Computed values

[HSE06 hybrid DFT] tetragonal InGaP2(100) [zincblende (110)] with a tetragonal AlInP2(100) [zincblende (110)] overlayer (remark: not checked against measurements): valence offset (film less substrate) = -0.25 eV, conduction offset (film less substrate) = 0.14 eV
[r2SCAN+rVV10] cubic PrMg(110)/cubic NaI(110) interface (remark: this method failed a lab check: work of separation): work of separation = 0.53 J/m²
[r2SCAN+rVV10 with dielectric-dependent hybrid r2SCAN band edges] I-42d CuGaTe2(110) on F-43m InP(110): valence offset (film less substrate) = 0.79 eV
[r2SCAN+rVV10] Ag(001)/MoN(0001) interface: work of separation = 1.82 J/m², work of adhesion (at most twice the metal's surface energy) = 1.82 J/m², contact angle = 66 degrees, spacing = 1.66 Å
[r2SCAN+rVV10] tetragonal RuO2(110)/cubic InSb(110) interface: shortest distance across = 2.13 Å, interface dipole = 0.66 eV
[r2SCAN+rVV10 with HSE06 band edges] cubic RbCl(110) with a cubic Ag2MoO4(110) overlayer: valence offset (film less substrate) = 1.05 eV, conduction offset (film less substrate) = -1.75 eV
[r2SCAN+rVV10] cubic ZnSe(110)/orthorhombic MgGeN2(010) interface: work of separation = 0.79 J/m², shortest distance across = 1.99 Å, interface dipole = 0.57 eV
[r2SCAN+rVV10] HfO2(110) (Pca2_1)/cubic RuAl(110) interface (remark: this method missed its lab check): static permittivity of the film's bulk crystal along the normal = 20.6, electronic permittivity of the film's bulk crystal along the normal = 4.78
[r2SCAN+rVV10] cubic ScNi2(100)/trigonal CaSb2O6(10-12) interface: shortest distance across = 1.96 Å, interface dipole = -0.88 eV
[r2SCAN+rVV10] tetragonal Nb3B2(100)/cubic TiN(100) interface: work of separation = 2.54 J/m², shortest distance across = 2.19 Å, contact potential = 0.70 eV
[r2SCAN+rVV10] Co(0001) on Li2O(111) (antifluorite structure): spacing = 2.52 Å
[r2SCAN+rVV10] Pmc21 ScAlN2(110) [wurtzite (10-10)] on P4/nmm CaHI(001): work of separation = 0.37 J/m², shortest distance across = 3.05 Å, interface dipole = 0.20 eV
[r2SCAN+rVV10 with HSE06 band edges] Pt(001)/InTaO4(−111) interface: electron barrier = 2.63 eV
[r2SCAN+rVV10] P-4m2 AlGaAs2(100) [zincblende (110)] on I-42d ZnGeAs2(110) (remark: not checked against measurements): valence offset (film less substrate) = -0.36 eV, conduction offset (film less substrate) = 0.42 eV
[r2SCAN with hybrid band edges] a-Al0.9Hf0.1O1.33N0.15/GaN (remark: a learned potential made the glass; this method failed a lab check: barrier for electrons): electron barrier = 2.149 eV
[HSE06 + SOC] InP/GaAs1−xSbx (x = 0.25) heterojunction on a (110) InP substrate: electron barrier from the first layer into the second = -0.151 eV, hole barrier from the first layer into the second = -0.733 eV, calculated first layer's gap = 1.384 eV, calculated second layer's gap = 0.501 eV
[r2SCAN+rVV10] tetragonal WSi2(001)/cubic PtP2(110) interface (remark: this method failed a lab check: work of separation): work of separation = 2.83 J/m²
[r2SCAN+rVV10] trigonal CaIr2P2(10-10)/tetragonal SnO2(110) interface: work of separation = 1.77 J/m², shortest distance across = 2.21 Å, interface dipole = -2.43 eV
[HSE06 hybrid DFT] tetragonal InGaP2(112) [zincblende (110)] with a cubic Ge(110) overlayer, lattice match 2 (remark: not checked against measurements): valence offset (film less substrate) = 0.89 eV, conduction offset (film less substrate) = -0.19 eV
[r2SCAN+rVV10] Pm-3n Mo3Ge(110) on P-4m2 InGaSb2(112) [zincblende (110)] (remark: this method failed a lab check: work of separation): work of separation = 3.05 J/m²
[r2SCAN+rVV10] Al(001) on CoSi(110) (FeSi structure): spacing = 1.28 Å
[r2SCAN+rVV10] P63/mmc La(0001) on P31c Si3N4(10-10): shortest distance across = 2.25 Å, interface dipole = -0.43 eV
[r2SCAN+rVV10] Pm-3m YbPd(110) on I4/mmm CaO2(001): shortest distance across = 2.06 Å, interface dipole = 0.25 eV
[r2SCAN with HSE06 band edges] ZrSi2/BeTe(001) metal-semiconductor junction (remark: this method failed a lab check: a barrier's change between two contacts on one III–V crystal; this method failed a lab check: a barrier's change between two nitrides or other such compounds on Si or Ge): electron barrier = 1.43 eV, hole barrier = 0.98 eV
[dielectric-dependent PBE0] a-Mg0.9Ta0.1O0.7N0.3/InGaAs2 (remark: a learned potential made the glass; this method failed its lab check): calculated insulator gap = 4.138 eV
[r2SCAN with HSE06 band edges] largely disordered HfIr/a-Al2O3 gate stack (remark: a learned potential made the glass; doubtful): hole barrier = 4.457 eV
[r2SCAN meta-GGA] amorphous SiO2/largely crystalline HfO2 with an oxide layer of Sm (remark: a learned potential made the glass): threshold shift = -0.612 V, added thickness = 2.815 Å, energy per cation from its crystalline oxide = -0.197 eV
[r2SCAN with HSE06 band edges] Pt3Si on GaAs(001) (remark: this method failed its lab check): electron barrier = 0.77 eV, hole barrier = 0.45 eV
[r2SCAN+rVV10 with dielectric-dependent hybrid r2SCAN band edges] tetragonal CuInSe2(110) with a cubic AlAs(110) overlayer (remark: this method missed its lab check): conduction offset (film less substrate) = 1.06 eV
[r2SCAN+rVV10] Ir(111)/Sr-terminated SrZrO3(010) interface (remark: this method failed a lab check: a work of adhesion's change between two substrates): work of separation = 1.12 J/m², work of adhesion (at most twice the metal's surface energy) = 1.12 J/m², contact angle = 128 degrees
[HSE06 + SOC] Al0.125Ga0.875Sb/GaSb on InAs0.875P0.125(001): electron barrier from the first layer into the second = -0.068 eV, hole barrier from the first layer into the second = -0.054 eV, calculated first layer's gap = 0.748 eV, calculated second layer's gap = 0.627 eV
[r2SCAN+rVV10 with HSE06 band edges] Pnma SrCaSi(001) on P-3m1 HfS2(0001): valence offset (film less substrate) = 1.38 eV, conduction offset (film less substrate) = 0.37 eV